First-principles data

## 4H-SiC, interstitial titanium atom, spin magnetic moments of 3 and 2 μB in charge states +1 and 0, respectively
DD-r²SCAN + one-dimensional multiphonon theory with HSE06 coupling results
remark: the spin is unsure; from an extrapolated curve; such values missed their lab check badly, and real capture can be far faster
electron trapping cross-section at 300 K, direct multiphonon mechanism, trap charge +1 before capture: 6.1e-15 cm²

## monoclinic HfO2 (P21/c), Os on Hf's site, net spin 1 μB at charge -3 and 0 μB at charge -4, in a metastable form at charge -3
HISS + one-dimensional multiphonon theory with HSE06 coupling results
remark: one charge is never the lowest (negative U); the repulsion is overstated; such values missed their lab check badly, and real capture can be far faster
electron trapping cross-section at 300 K, direct multiphonon mechanism, trap charge -3 before capture: 7.8e-21 cm²